[GGA-PBEsol] InGaAl2As3Sb in P21, 2 + 2 superlattice: average distance d_avg from Ga to the 4 nearest atoms = 2.529 Å, average distance d_avg from In to the 4 nearest atoms = 2.656 Å
[GGA-PBEsol] HgAlGaS4 in P2, superlattice, 2/2 stacking: average distance d_avg from Ga to the 4 nearest atoms = 2.286 Å, average distance d_avg from Al to the 4 nearest atoms = 2.265 Å